We ran r²SCAN+rVV10 on the reaction Ru(tmm)(CO)3 → C7H5O3Ru* + H* (by C-H scission; Ru(tmm)(CO)3 = tricarbonyl(trimethylenemethane)ruthenium) at a full inhibitor layer of 1,3-diisopropylimidazol-2-ylidene (bound by IiPr → C9H15N2* + ½ H2; 1.9 per nm²), less one molecule per cell, on bare Ru(0001) (1.57 nm² cell) (remark: other bonds change too) and found that its C–H distance between the reacting atoms in the transition state is 1.59 Å, its H–Ru distance between the reacting atoms in the transition state is 3.34 Å and its C–Ru distance between the reacting atoms in the transition state is 2.31 Å.